Q: What does r2SCAN+rVV10 give for the band of the O-H stretch of hydrogen-bonded OH bonded to Ge (the higher in wavenumber of 2 such; one mode per cell) at the reacting site before the step Ge-O-H* + Hf(NMe2)4 → Ge-O-Hf(NMe2)3* + HNMe2 (earlier: GeCl4 binds at O-H and loses Cl as HCl, then H2O replaces the grafted group's Cl with OH, releasing HCl (three times)) on SiO2(101) (α-cristobalite, 4.9 single silanols/nm²) (supercell cross-section 1.6 nm²) (remark: such values missed their lab check in r2SCAN+rVV10; rough for a hydrogen-bonded group)?
A: The anharmonic frequency (Morse estimate) is 3286 cm⁻¹.